First-principles data

r2SCANh gives aluminum tetraoxycarbide (space group Cmc2₁, #36) (+1% uniaxial strain along [100]) a calculated energy gap of 5.03 eV.
r²SCAN gives LiGe₆ (space group Cmcm, #63) a calculated energy gap of 0.00 eV.
B1WC gives sulfur (space group P2₁/c, #14) (at 4 GPa) a calculated energy gap of 2.93 eV. Experimentally, S (Fddd) at ambient pressure has a band gap of 2.65 eV (direct).
evGW0@r2SCAN gives Rb2CdGeSe4 (space group I-4) (on the lattice of K2CdGeSe4) a calculated energy gap of 3.35 eV.
mBJ predicts that monoclinic iron(III) niobate (space group P2/c, #13) (+1% biaxial strain in the (001) plane) has a calculated energy gap of 1.94 eV. When unstrained FeNbO4 (monoclinic, P2/c) is measured, the optical gap is 2.04 eV (powder, diffuse reflectance).
DFT-LDA gives LaSc₃Co₄Ge₂Si₂ (space group I4mm, #107) (-1% biaxial strain in the (001) plane) a calculated energy gap of 0.00 eV.
GGA-PBEsol gives Pd₂NiPtGe₂ (space group P-4m2, #115) a calculated energy gap of 0.00 eV.
BEEF-vdW gives Nb₃V (space group Cmcm, #63) (-3% uniaxial strain along [001]) a calculated energy gap of 0.00 eV.
r2SCANh gives davemaoite (calcium metasilicate) (space group Pm-3m, #221) (-1.5% biaxial strain in the (001) plane) a calculated energy gap of 6.06 eV.
TPSSh gives BeAs₂ (space group C2/c, #15) a calculated energy gap of 0.99 eV.
r2SCAN+rVV10 gives Nb6Pt7 (space group R-3m) a calculated energy gap of 0.00 eV.
HSE predicts that HfZrTa2N4 (space group R3m) has a calculated energy gap of 0.00 eV.
LAK gives Ge₃Bi₂Se₆ (space group R3m, #160) (at 0.5 GPa) a calculated energy gap of 0.00 eV.
r²SCAN predicts that Bi₂S₂Se (space group Immm, #71) has a calculated energy gap of 1.05 eV.
r²SCAN gives NaBe2Zn2P3 (space group C2/m) (R-3m order with 67% unlike pairs) a calculated energy gap of 0.46 eV.
GW (G0W0 from r2SCAN) predicts that CuFeBr2I2 (space group P1) (-1% biaxial strain in the (001) plane) has a calculated energy gap of 1.89 eV.
HSE06+D3 gives IBr₃ (space group P-1, #2) a calculated energy gap of 2.27 eV.
r²SCAN predicts that BaCaMnO₄ (space group I4mm, #107) has a calculated energy gap of 0.96 eV.
HSE gives HgCd₄S₃Se₂ (space group Imm2, #44) (on the lattice of HgZn4S3Se2) a calculated energy gap of 1.85 eV.
HSE predicts that Zn2SnGeN4 (space group Pmn21) (+2.25% biaxial strain in the (010) plane) has a calculated energy gap of 1.82 eV.
HISS predicts that Ag₂AuSb₄ (space group C2/m, #12) (+1% biaxial strain in the (001) plane, other dimensions held) has a calculated energy gap of 0.00 eV.
TPSS predicts that HfV2SiC4 (space group P3m1) has a calculated energy gap of 0.00 eV.
HSE predicts that Hf₄AuGeC₂ (space group P-6m2, #187) (+3% biaxial strain in the (0001) plane, other dimensions held) has a calculated energy gap of 0.00 eV.
r²SCAN gives PbHg2ZnTe4 (space group P-4m2) a calculated energy gap of 0.43 eV.